Calculated properties

Q: What does r²SCAN on HSE06 geometries give for Mo in an interstitial position in wurtzite gallium nitride (charge +2, spin 1, about Cs symmetry, nucleus: Ga with 4 N at 1.94 to 1.96 Å, 3.68 Å from the atom with the most spin, mean of 2 alike) (remark: the isotropic part lacks core polarization; in a test radical the isotropic part was over 25% off the all-electron value)?
A: The gallium-69 contact hyperfine constant is 33.7 MHz and the b(⁶⁹Ga) (axial hf term, A∥ = a + 2b) is 1.85 MHz.